{"compound": "TiO2:Zn,Sb (rutile, 1 Zn_Ti + 2 Sb_Ti in 8 f.u.)", "system": "stress-free Imm2 phase, lowest-energy configuration sampled, parent rutile axes ordered a ≤ b", "method": "r2SCAN+rVV10", "remark": "not checked against measurements; the cell is polar, so this may be a frozen ferroelectric's response; undoped rutile TiO2 comes out much too soft; includes local shifts around the defects", "ionic polarization calculated from formal charges [μC/cm2]": 4.7}
{"compound": "TiO2 in the rutile structure with Ca on 1 of the Ti sites and 1 O site left vacant in 16 formula units", "system": "lowest arrangement found, stress-free, space group Fmm2, the ideal rutile cell's axes a ≤ b", "method": "DFT (LDA)", "remark": "not checked against measurements; the rutile cell can't hold a distortion that may lower it; the cell is polar, so this may be a frozen ferroelectric's response; undoped rutile TiO2 comes out much too soft; includes local shifts around the defects", "ionic polarization calculated from formal charges [μC/cm2]": 10.7}
{"compound": "rutile TiO2 with 1 Y for Ti and 1 Cl for O in 8 formula units", "system": "lowest arrangement found, stress-free, space group Cm, the ideal rutile cell's axes a ≤ b", "method": "r2SCAN+rVV10", "remark": "not checked against measurements; the cell is polar, so this may be a frozen ferroelectric's response; its symmetry isn't settled; undoped rutile TiO2 comes out much too soft; includes local shifts around the defects", "ionic polarization calculated from formal charges [μC/cm2]": 18.4}
{"compound": "superlattice of alternating rutile TiO2 and GeO2 layers in the (001) orientation", "system": "cation planes per layer: 3/3, stress: zero, SG Amm2, axes: ideal rutile with a ≤ b", "method": "DFT-PBEsol", "remark": "not checked against measurements; the cell is polar, so this may be a frozen ferroelectric's response; undoped rutile TiO2 comes out much too soft", "ionic polarization calculated from formal charges [μC/cm2]": 12.2}
{"compound": "Ruddlesden-Popper phase Sr5Ti4O13", "system": "stress-free, space group Ccce, the ideal Ruddlesden-Popper cell's axes a ≤ b", "method": "r2SCAN+rVV10", "remark": "not checked against measurements; functionals disagree on whether it's polar; the soft mode is very sensitive to the pseudopotentials", "ionic polarization calculated from formal charges [μC/cm2]": 0.0}
{"compound": "Sn-substituted rutile TiO2 (1 Sn_Ti per 8-f.u. cell)", "system": "(110) film with in-plane lattice parameters fixed to those of RuO2, C2/m symmetry, ideal rutile axes ordered a ≤ b", "method": "DFT (LDA)", "remark": "not checked against measurements; functionals disagree on whether it's polar; undoped rutile TiO2 comes out much too soft; includes local shifts around the defects", "ionic polarization calculated from formal charges [μC/cm2]": 0.0}
{"compound": "rutile polymorph of TiO2", "system": "(111) film at +3% biaxial strain, space group Cc, the ideal rutile cell's axes a ≤ b", "method": "r2SCAN+rVV10", "remark": "not checked against measurements; functionals disagree on how polar it is; the cell is polar, so this may be a frozen ferroelectric's response; undoped rutile TiO2 comes out much too soft", "ionic polarization calculated from formal charges [μC/cm2]": 10.7}
{"compound": "perovskite-type SrTiO3 in which barium replaces 4 of the strontium atoms in 8 formula units", "system": "one quasi-random cell, (001) film at -1% biaxial strain, space group P42mc, pseudocubic axes a ≤ b", "method": "r2SCAN+rVV10", "remark": "not checked against measurements; for one orientation of the dopants; the cell is polar, so this may be a frozen ferroelectric's response; omits the quantum motion that keeps real SrTiO3 non-polar; includes local shifts around the defects", "ionic polarization calculated from formal charges [μC/cm2]": 19.4}
{"compound": "perovskite SrTiO3 with 5 Sn for Ti in 8 formula units", "system": "one quasi-random cell, stress-free, space group P1, pseudocubic axes a ≤ b ≤ c", "method": "DFT-PBEsol", "remark": "not checked against measurements; the cell is polar, so this may be a frozen ferroelectric's response; omits the quantum motion that keeps real SrTiO3 non-polar; includes local shifts around the defects", "ionic polarization calculated from formal charges [μC/cm2]": 5.9}
{"compound": "Si-substituted rutile TiO2 (1 Si_Ti per 16-f.u. cell)", "system": "stress-free, space group Fmmm, the ideal rutile cell's axes a ≤ b", "method": "DFT (LDA)", "remark": "not checked against measurements; functionals disagree on whether it's polar; undoped rutile TiO2 comes out much too soft; includes local shifts around the defects", "ionic polarization calculated from formal charges [μC/cm2]": 0.0}
{"compound": "rutile TiO2 with 2 Al for Ti and 1 O vacancy in 16 formula units", "system": "lowest arrangement found, (101) film strained 50% of the way to the lattice of MoO2, space group P1, the ideal rutile cell's axes", "method": "DFT-PBEsol", "remark": "not checked against measurements; the rutile cell can't hold a distortion that may lower it; for one orientation of the dopants; the cell is polar, so this may be a frozen ferroelectric's response; undoped rutile TiO2 comes out much too soft; includes local shifts around the defects", "ionic polarization calculated from formal charges [μC/cm2]": 10.6}
{"compound": "perovskite (CaTiO3)_8 cell with 1 O missing and Mg occupying 1 of the Ti positions", "system": "most stable configuration found, fully relaxed, P1 symmetry, pseudocubic a ≤ b ≤ c", "method": "DFT (LDA)", "remark": "not checked against measurements; the cell is polar, so this may be a frozen ferroelectric's response; includes local shifts around the defects", "ionic polarization calculated from formal charges [μC/cm2]": 5.4}
{"compound": "perovskite (SrTiO3)_8 cell with 1 O missing and Y occupying 2 of the Ti positions", "system": "most stable configuration found, fully relaxed, P1 symmetry, pseudocubic a ≤ b ≤ c", "method": "DFT (LDA)", "remark": "not checked against measurements; the cell is polar, so this may be a frozen ferroelectric's response; omits the quantum motion that keeps real SrTiO3 non-polar; includes local shifts around the defects", "ionic polarization calculated from formal charges [μC/cm2]": 13.7}
{"compound": "perovskite-type SrTiO3 in which hafnium replaces 1 of the titanium atoms in 4 formula units", "system": "(111) layer, 0% equibiaxial strain, P1 space group, pc axes a ≤ b ≤ c", "method": "DFT-PBEsol", "remark": "not checked against measurements; for one orientation of the dopants; the cell is polar, so this may be a frozen ferroelectric's response; omits the quantum motion that keeps real SrTiO3 non-polar; includes local shifts around the defects", "ionic polarization calculated from formal charges [μC/cm2]": 13.6}
{"compound": "perovskite SrTiO3 with 1 Sr replaced by La and 1 O by N in a supercell of 8 formula units", "system": "most stable configuration found, fully relaxed, P1 symmetry, pseudocubic a ≤ b ≤ c", "method": "DFT-PBEsol", "remark": "not checked against measurements; functionals disagree on whether it's polar; the cell is polar, so this may be a frozen ferroelectric's response; omits the quantum motion that keeps real SrTiO3 non-polar; includes local shifts around the defects", "ionic polarization calculated from formal charges [μC/cm2]": 9.6}
{"compound": "perovskite PbTiO3", "system": "(001) film at -3% biaxial strain, space group P4mm, pseudocubic axes a ≤ b", "method": "r2SCAN+rVV10", "remark": "not checked against measurements; functionals give different forms of the perovskite cell; the cell is polar, so this may be a frozen ferroelectric's response", "ionic polarization calculated from formal charges [μC/cm2]": 63.8}
{"compound": "rutile TiO2 with 2 Nd for Ti and 1 O vacancy in 12 formula units", "system": "lowest arrangement found, stress-free, space group P1, the ideal rutile cell's axes a ≤ b", "method": "DFT (LDA)", "remark": "not checked against measurements; the rutile cell is partly reconstructed; the rutile cell can't hold a distortion that may lower it; an anion lies between two sites, so this means little; the cell is polar, so this may be a frozen ferroelectric's response; undoped rutile TiO2 comes out much too soft; includes local shifts around the defects", "ionic polarization calculated from formal charges [μC/cm2]": 23.4}
{"compound": "TiO2:Sc,Mo (rutile, 2 Sc_Ti + 1 Mo_Ti in 8 f.u.)", "system": "stress-free Imm2 phase, lowest-energy configuration sampled, parent rutile axes ordered a ≤ b", "method": "DFT (LDA)", "remark": "not checked against measurements; the cell is polar, so this may be a frozen ferroelectric's response; undoped rutile TiO2 comes out much too soft; includes local shifts around the defects", "ionic polarization calculated from formal charges [μC/cm2]": 14.6}
{"compound": "CaTiO3 perovskite", "system": "(001) epilayer with +1% biaxial strain, sp. gr. P1, pseudocubic a ≤ b", "method": "DFT-PBEsol", "remark": "not checked against measurements; functionals disagree on how polar it is; the cell is polar, so this may be a frozen ferroelectric's response", "ionic polarization calculated from formal charges [μC/cm2]": 12.8}
{"compound": "perovskite (SrTiO3)_8 cell with 1 Sr missing and Nb occupying 2 of the Ti positions", "system": "most stable configuration found, fully relaxed, P2 symmetry, pseudocubic a ≤ b ≤ c", "method": "DFT-PBEsol", "remark": "not checked against measurements; the cell is polar, so this may be a frozen ferroelectric's response; omits the quantum motion that keeps real SrTiO3 non-polar; includes local shifts around the defects", "ionic polarization calculated from formal charges [μC/cm2]": 12.5}
{"compound": "rutile-type TiO2 with 1 Al and 1 V substituted on the Ti sublattice per 16-formula-unit cell", "system": "most stable ordering identified (Cm), optimized at zero stress, undistorted rutile axes labeled so that a ≤ b", "method": "DFT (LDA)", "remark": "not checked against measurements; the cell is polar, so this may be a frozen ferroelectric's response; undoped rutile TiO2 comes out much too soft; includes local shifts around the defects", "ionic polarization calculated from formal charges [μC/cm2]": 8.0}
{"compound": "superlattice of alternating rutile TiO2 and SiO2 layers in the (110) orientation", "system": "1 and 1 cation planes in turn, stress-free, space group Pmm2, the ideal rutile cell's axes a ≤ b", "method": "DFT-PBEsol", "remark": "not checked against measurements; the cell is polar, so this may be a frozen ferroelectric's response; undoped rutile TiO2 comes out much too soft", "ionic polarization calculated from formal charges [μC/cm2]": 8.2}
{"compound": "a (110) superlattice of rutile TiO2 and HfO2", "system": "3 and 1 cation planes in turn, stress-free, space group Pm, the ideal rutile cell's axes a ≤ b", "method": "DFT-PBEsol", "remark": "not checked against measurements; the rutile cell can't hold a distortion that may lower it; the cell is polar, so this may be a frozen ferroelectric's response; undoped rutile TiO2 comes out much too soft", "ionic polarization calculated from formal charges [μC/cm2]": 8.2}
{"compound": "SrTiO3 perovskite", "system": "(110) epilayer with 0% biaxial strain, sp. gr. R3c, pseudocubic a ≤ b", "method": "DFT-PBEsol", "remark": "not checked against measurements; functionals disagree on how polar it is; the cell is polar, so this may be a frozen ferroelectric's response; its symmetry isn't settled; omits the quantum motion that keeps real SrTiO3 non-polar", "ionic polarization calculated from formal charges [μC/cm2]": 13.5}